Simulation summary

[r2SCAN] Li as an interstitial at the interface of Ge on Si(110), 1.59×10¹⁴ per cm²: energy difference, interstitial in the Si interior minus principal interface site = 0.06 eV, energy change on moving from the main interface site to an interstitial site in the interface = 0.00 eV, energy difference, interstitial in the Ge interior minus principal interface site = -0.01 eV
[r²SCAN+rVV10] Mg(0001) on WO3(010) (monoclinic tungsten trioxide structure): interfacial distance = 0.36 angstrom